DFT results

formula	symmetry	method	remark	result
ScSr2TlO5	Ima2, no. 46	r2SCAN	-	number of 6s electrons per thallium atom in filled states 0.9; band center ε_6s − E_VBM of occupied Tl states -5.49 eV; number of 6p electrons per thallium atom in filled states 0.8; band center ε_6p − E_VBM of occupied Tl states -2.73 eV; number of 3d electrons per scandium atom in filled states 1.3; band center ε_3d − E_VBM of occupied Sc states -2.29 eV
PuCe2Tl3S6	C2/m, no. 12	r²SCAN+rVV10	-	electron effective mass m* 18.00 m_e
SnZn2Cu6	C2/m, no. 12	r2SCAN	-	EFG tensor eigenvalue Vzz for Zn 1.59 ×10²¹ V/m²; asymmetry parameter of the electric field gradient at Zn 0.32; magnitude of e²qQ/h at the Zn site 4.70 MHz; position of the highest-frequency peak in the zinc NQR spectrum 1.38 MHz; EFG tensor eigenvalue Vzz for Sn -7.35 ×10²¹ V/m²; asymmetry parameter of the electric field gradient at Sn 0.29
Tl2S	P31m	r²SCAN+rVV10 shifted to the HSE06 gap	-	ordinary index no at 589 nm (E ⊥ c) 4.17; index of refraction for c-polarized light (589 nm) 5.00
Tl2UI2Br4	C2/m	r²SCAN+U	-	number of 5p electrons per iodine atom in filled states 5.2; band center ε_5p − E_VBM of occupied I states -1.12 eV; number of 4p electrons per bromine atom in filled states 5.3; band center ε_4p − E_VBM of occupied Br states -2.04 eV
La5Ni2In	I4/mcm	r2SCAN	elastically unstable	calculated density 6.76 g cm⁻³
GaZn6Rh5	Immm, no. 71	r2SCAN	-	EFG tensor eigenvalue Vzz for Ga 7.85 ×10²¹ V/m²; asymmetry parameter of the electric field gradient at Ga 0.44; magnitude of e²qQ/h at the Ga site 32.5 MHz; position of the highest-frequency peak in the gallium NQR spectrum 16.7 MHz
GaTi4Si7	I-4m2, no. 119	r2SCAN	metallic, and in good metals electrons carry most of the heat	Pugh's ratio B/G 1.18; longitudinal wave velocity 8.10 km/s; S-wave velocity VS 5.11 km/s; Debye velocity 5.62 km/s; ΘD 689 K; minimum lattice thermal conductivity κ_min 1.7 W/m·K
WLa2C3	Cmce, no. 64	HSE06	-	theoretical minimum direct energy gap 0.49 eV; theoretical fundamental gap including spin–orbit effects 0.40 eV; theoretical direct band gap with SOC 0.49 eV
MnCd5Cl12	C2/m, no. 12	r²SCAN+U+rVV10	-	magnetization M 0.28 μB per atom
Pd2MgSb	P4/mmm, no. 123	r2SCAN	-	formation energy per atom -0.56 eV/atom
C22H16Cl2N6O4	P-1, no. 2	r²SCAN+rVV10	-	nearest-neighbour H–O distance 1.06 Å; nearest-neighbour C–H distance 1.08 Å; nearest-neighbour C–N distance 1.15 Å; nearest-neighbour C–O distance 1.23 Å; C–C nearest-neighbor distance 1.37 Å; nearest-neighbour C–Cl distance 1.72 Å
Ga4Pd3MgSr2	P-4m2, no. 115	r2SCAN	-	number of 4d electrons per palladium atom in filled states 9.4; band center ε_4d − EF of occupied Pd states -3.28 eV; number of 4s electrons per gallium atom in filled states 1.4; band center ε_4s − EF of occupied Ga states -6.26 eV; number of 4p electrons per gallium atom in filled states 2.4; band center ε_4p − EF of occupied Ga states -2.33 eV
InNi2Mg3	Fd-3m, no. 227	r2SCAN	-	free-carrier plasma frequency 4.07 eV; RMS Fermi velocity 5.22 ×10⁵ m/s; ρλ 16.5 ×10⁻¹⁶ Ω m²
In4Ag4Ba3	Immm, no. 71	r2SCAN	-	bulk modulus B 40 GPa
Zr6Ru5Pd	Immm	r2SCAN	-	EFG tensor eigenvalue Vzz for Pd 1.42 ×10²¹ V/m²; asymmetry parameter of the electric field gradient at Pd 0.41; magnitude of e²qQ/h at the Pd site 22.7 MHz; position of the highest-frequency peak in the palladium NQR spectrum 6.61 MHz
GaCa11P9	Iba2, no. 45	r2SCAN	-	P–P nearest-neighbor distance 2.25 Å; nearest-neighbour Ga–P distance 2.46 Å; nearest-neighbour Ca–P distance 2.74 Å
PtGeTe4	C2/m, no. 12	r²SCAN+rVV10	-	number of 5d electrons per platinum atom in filled states 8.8; band center ε_5d − EF of occupied Pt states -4.29 eV; number of 4s electrons per germanium atom in filled states 1.6; band center ε_4s − EF of occupied Ge states -8.57 eV; number of 4p electrons per germanium atom in filled states 2.5; number of 5s electrons per tellurium atom in filled states 1.9
CoLaGe3	I4mm, no. 107	r2SCAN	metallic, and in good metals electrons carry most of the heat	electronic thermal conductivity LσT at 300 K (Wiedemann–Franz) 28 W/m·K; Pugh's ratio B/G 1.74; longitudinal wave velocity 4.95 km/s; S-wave velocity VS 2.83 km/s; Debye velocity 3.14 km/s; ΘD 353 K; minimum lattice thermal conductivity κ_min 0.84 W/m·K
Ir4SrSi2	P42/mnm, no. 136	r2SCAN	-	ε2^inter(0.5 eV) 36; ε2^inter(0.75 eV) 23; ε2^inter(1 eV) 24; ε2^inter(1.25 eV) 24; ε2^inter(1.5 eV) 21; ε2^inter(2 eV) 21
MgAg6Zn5	Immm	r2SCAN	-	volume per atom 15.8 Å³/atom
C12H24AgI3S6	C2/m, no. 12	r²SCAN+rVV10	-	electron density-of-states effective mass 17 m_e; NC (300 K) 1.8e+21 cm^-3; energy offset of the second conduction band from the first 2.42 eV; effective hole mass 12 m_e; DOS effective mass m*_DOS (holes) 7.7 m_e; effective valence band density of states (300 K) 5.4e+20 cm^-3
PdY4	I-42d, no. 122	r2SCAN	-	number of 4d electrons per yttrium atom in filled states 2.0; band center ε_4d − EF of occupied Y states -1.21 eV; number of 4d electrons per palladium atom in filled states 9.2; band center ε_4d − EF of occupied Pd states -3.95 eV
ordered Ba0.5Ca0.5Mg5	Pmmm, no. 47	r2SCAN	-	Ba-5d N(EF) per eV per Ba atom 1.48; Ca-3d N(EF) per eV per Ca atom 0.81